In₂ThBr₆ (C2/c) by r²SCAN+rVV10 and r²SCAN => strongest infrared line 154 cm-1, strongest infrared line's intensity 262 km/mol, total infrared intensity 1320 km/mol, highest polar longitudinal frequency 192 cm-1
Cs<sub>3</sub>(NH<sub>3</sub>)<sub>4</sub>F<sub>3</sub> (I-43d) by r2SCAN (remark: signs depend on the cell's orientation) => second-harmonic coefficient (d14) 0.36 pm/V
SbN<sub>2</sub>F<sub>5</sub> (Immm) by r²SCAN+rVV10 (remark: without LO-TO splitting) => highest zone-center phonon frequency 2414 cm⁻¹
Ba2TbNbO6 (I4/m) by r2SCAN => highest mode slope 6.3 cm-1/GPa, highest mode Gruneisen parameter 1.14, least Gruneisen parameter of modes from 50 cm-1 0.4, bulk modulus 144 GPa
Mg<sub>30</sub>MnFeO<sub>32</sub> (Pmmm) by r²SCAN+U => isochoric specific heat at 298 K 0.876 J/(g K)
GaF<sub>3</sub> (gallium fluoride) (R-3c), n-type carriers by HSE06+SOC => Seebeck coefficient at 600 K (doping 1e+18 per cm³) -494 μV/K, Seebeck coefficient at 600 K (doping 1e+19 per cm³) -299 μV/K, Seebeck coefficient at 600 K (doping 1e+20 per cm³) -124 μV/K
ScZr<sub>3</sub>Sb<sub>2</sub> (I4mm) by r2SCAN => mean phonon frequency (Sc) 185 cm-1, mean phonon frequency (Zr) 151 cm-1, mean phonon frequency (Sb) 137 cm-1
Ba<sub>3</sub>Sc<sub>2</sub>WO<sub>9</sub> (P-3m1) by r2SCAN => nearest neighbours (W–O) 1.93 Å, nearest neighbours (Sc–O) 2.02 Å, nearest neighbours (Ba–O) 2.86 Å
SrB2Se6 (Cmc21) by r2SCAN => band gap's slope at 300 K (by vibrations at a fixed lattice) -0.96 meV/K, band gap's zero point shift (by vibrations at a fixed lattice) -155 meV, band gap's shift at 300 K (by vibrations at a fixed lattice) -368 meV
TaSe<sub>3</sub> (tantalum triselenide) (P2<sub>1</sub>/m), at 600 K by r²SCAN+rVV10 (remark: metallic, and in good metals electrons carry most of the heat; the lattice part leaves out scattering by electrons, so may be too high) => lattice thermal conductivity 2.0 W/(m K), isotopically pure lattice thermal conductivity 2.0 W/(m K), lattice thermal conductivity in 100 nm grains 1.5 W/(m K), lattice thermal diffusivity 1.1 mm²/s, isochoric heat capacity 1.88 MJ/(m³ K), heat capacity weighted anharmonic linewidth percent of frequency 2.3
CaAgInF6 (P42nm) by r2SCAN => largest longitudinal e 0.02 C/m², largest longitudinal d 0.8 pC/N, largest shear d 1.2 pC/N, size of hydrostatic d 0.4 pC/N, largest longitudinal g 15.6 mV m/N, largest thickness coupling k2 0.0 %
α-lithium amidoborane, p-type conduction by r²SCAN+SOC => Seebeck coefficient at 600 K (doping 1e+18 per cm³) 782 μV/K, Seebeck coefficient at 600 K (doping 1e+19 per cm³) 583 μV/K, Seebeck coefficient at 600 K (doping 1e+20 per cm³) 385 μV/K, Seebeck coefficient at 600 K (doping 1e+21 per cm³) 188 μV/K
CsLaZnTe<sub>3</sub> (Cmcm) by r²SCAN+rVV10 => vibrational free energy (50 K) 15 meV/atom, vibrational free energy (100 K) 6 meV/atom, vibrational free energy (200 K) -27 meV/atom, vibrational free energy (298 K) -71 meV/atom, vibrational free energy (600 K) -253 meV/atom, vibrational free energy (1000 K) -554 meV/atom
GeSiSe3 (C2/m), at 300 K by r²SCAN+rVV10 => lattice thermal conductivity within one 100 nm grain (a) 2.4 W/(m K), lattice thermal conductivity within one 100 nm grain (b) 7.7 W/(m K), lattice thermal conductivity within one 100 nm grain (c) 0.50 W/(m K)
Fe(PO<sub>4</sub>)F (C2/c), at 600 K by r²SCAN+U => lattice thermal conductivity (a) 2.7 W/(m K), lattice thermal conductivity (b) 1.2 W/(m K), lattice thermal conductivity (c) 2.4 W/(m K)
Sr<sub>2</sub>AgCuO<sub>4</sub> (P4/mmm), at 300 K by r2SCAN => frequency below which heat is carried in 100 nm grains (50%) 104 cm-1, frequency below which heat is carried in 100 nm grains (90%) 274 cm-1
Ag<sub>2</sub>SiSe<sub>3</sub> (P2<sub>1</sub>/c) by HSE06+SOC => undoped Seebeck coefficient (900 K) -808 μV/K
Pr2MoC2 (P42/mnm) by r2SCAN => superconducting gap without 4f moments 0.26 meV, gap spread without 4f moments 37 %, London penetration depth without 4f moments 110 nm, coherence length without 4f moments 130 nm, Sommerfeld coefficient with phonon enhancement 9.4 mJ/(K² mol of formula units), states of both spins at Fermi level 0.53 per eV per atom
NdZnAsO (P4/nmm), n-type carriers by HSE06 => Seebeck coefficient at 600 K (doping 1e+18 per cm³) -504 μV/K, Seebeck coefficient at 600 K (doping 1e+19 per cm³) -314 μV/K, Seebeck coefficient at 600 K (doping 1e+20 per cm³) -167 μV/K, Seebeck coefficient at 600 K (doping 1e+21 per cm³) -67 μV/K
MgZn<sub>3</sub>O<sub>4</sub> (Cm) by r2SCAN (remark: signs depend on the cell's orientation) => electrons' part of the Pockels coefficient (r51) -1.70 pm/V, electrons' part of the Pockels coefficient (r13) -1.69 pm/V, electrons' part of the Pockels coefficient (r11) -1.29 pm/V, electrons' part of the Pockels coefficient (r21) 1.14 pm/V, electrons' part of the Pockels coefficient (r33) 1.30 pm/V, electrons' part of the Pockels coefficient (r62) 1.14 pm/V
PbLa<sub>3</sub>VO<sub>8</sub> (Cmcm), at 600 K by r2SCAN => median free path (heat carriers) 5.6 nm, median speed (heat carriers) 2.1 km/s, median lifetime (heat carriers) 2.9 ps
Ba(SCN)2 (C2/c), electrons by HSE06+SOC => Seebeck coefficient at 600 K (doping 1e+18 per cm³) -762 μV/K, Seebeck coefficient at 600 K (doping 1e+19 per cm³) -564 μV/K, Seebeck coefficient at 600 K (doping 1e+20 per cm³) -365 μV/K, Seebeck coefficient at 600 K (doping 1e+21 per cm³) -167 μV/K
CaNb<sub>2</sub>O<sub>4</sub> (Pbcm), n-type carriers by r²SCAN+SOC => Seebeck coefficient at 900 K (doping 1e+18 per cm³) -754 μV/K, Seebeck coefficient at 900 K (doping 1e+19 per cm³) -557 μV/K, Seebeck coefficient at 900 K (doping 1e+20 per cm³) -359 μV/K, Seebeck coefficient at 900 K (doping 1e+21 per cm³) -169 μV/K
K<sub>3</sub>(B<sub>12</sub>H<sub>12</sub>)I (R-3m), p-type conduction by HSE06+SOC => Seebeck coefficient at 900 K (doping 1e+18 per cm³) 772 μV/K, Seebeck coefficient at 900 K (doping 1e+19 per cm³) 574 μV/K, Seebeck coefficient at 900 K (doping 1e+20 per cm³) 375 μV/K, Seebeck coefficient at 900 K (doping 1e+21 per cm³) 173 μV/K
Li8TaO6 (P-1) by r2SCAN (remark: without LO-TO splitting) => highest zone-center phonon frequency 697 cm⁻¹
scheelite gadolinium vanadate by r2SCAN => mean on site force constant (Gd) 186 N/m, mean on site force constant (V) 728 N/m, mean on site force constant (O) 229 N/m
delafossite copper aluminum oxide (R-3m) by r2SCAN => Frohlich binding (hole) 172 meV, Frohlich binding (electron) 77 meV
SrVO<sub>3</sub> (P2<sub>1</sub>/m), at 300 K by r²SCAN+U => median speed (heat carriers along the worst direction) 2.3 km/s, median lifetime (heat carriers along the worst direction) 19 ps
Ba<sub>6</sub>Y<sub>2</sub>Ti<sub>4</sub>O<sub>17</sub> (P6<sub>3</sub>/mmc) by r2SCAN (remark: has imaginary modes) => most imaginary phonon frequency -70 cm-1, highest phonon frequency 894 cm-1
K<sub>2</sub>Ni(CO<sub>3</sub>)<sub>2</sub>·4H<sub>2</sub>O (P2<sub>1</sub>/c) by r²SCAN+U+rVV10 => vibrational free energy (50 K) 167 meV/atom, vibrational free energy (100 K) 165 meV/atom, vibrational free energy (200 K) 158 meV/atom, vibrational free energy (298 K) 145 meV/atom, vibrational free energy (600 K) 81 meV/atom, vibrational free energy (1000 K) -46 meV/atom
K<sub>2</sub>Ba<sub>3</sub>Cu<sub>2</sub>Sb<sub>2</sub>S<sub>10</sub> (C2/m) by r²SCAN+SOC (remark: The undoped crystal's own electrons and holes change the coefficient by 10 μV/K or more up to 10¹⁸ per cm³ at 900 K, and the second set's often at heavier doping and lower temperature too. Those values hang on the gap, and on giving electrons and holes the same relaxation time. r2SCAN usually makes a gap too narrow. HSE06 gives these bands a gap of 2.23 eV) => undoped Seebeck coefficient with scattering by density of states (900 K) -526 μV/K
BeZnGe2As4 (I-42m), electrons by HSE06+SOC => highest power factor over relaxation time (300 K) 3.1 ×10¹⁰ W/(m K² s), highest power factor over relaxation time (600 K) 12 ×10¹⁰ W/(m K² s), highest power factor over relaxation time (900 K) 26 ×10¹⁰ W/(m K² s)